DFT results

According to PW91, hafnium oxide [Pca2$_{1}$, no. 29] (remark: doubtful: it includes the strain energy of another functional's geometry) has an energy relative to the fluorite phase of -54.19 meV per atom.